Within DFT (r2SCAN), SnPt2SrGe in P4/nmm is found to have an average net Bader charge per Sr atom of 1.44 e, an average net Bader charge per Pt atom of -1.14 e, an average net Bader charge per Sn atom of 0.48 e and an average net Bader charge per Ge atom of 0.36 e.
Within DFT (r2SCAN), Ga9In2Mg in P4/mmm is found to have an electron occupation of the 4p subshell per gallium atom of 2.0 and an occupied Ga 4p band center relative to the Fermi level of -3.83 eV.